DFT results

1. inverse spinel CuFe2O4 in #74: HSEsol theoretical direct band gap 2.52 eV
2. sanbornite (BaSi2O5): r²SCAN0 electronic dielectric constant 2.49